DFT results

formula	space group	system	theory	remark	result
SrCaCd4Sb4	P-3m1	-	GGA-PBE	doubtful: it includes the strain energy of another functional's geometry	formation energy -0.5 eV/atom
Hf3Ti2N5(1 0 0) surface	C2/m	18.2 Å film	GGA-PBE	-	average nearest-neighbour interatomic distance 2.139 angstrom; height difference between the highest and lowest nuclei in the film 16.92 angstrom; minimum distance between any two atoms 2.016 angstrom